Calculated properties

1. zirconium molybdenum hafnium silicide (ZrMo2HfSi4) (space group Pmm2), under 4 GPa: LDA theoretical band gap 0.00 eV
2. pyrite-type RuS2 (space group Pa-3), +1.5% biaxial strain in the (001) plane: LDA theoretical band gap 0.68 eV; vs measured: unstrained RuS2 (laurite, Pa-3): band gap = 1.4 eV (approximate value)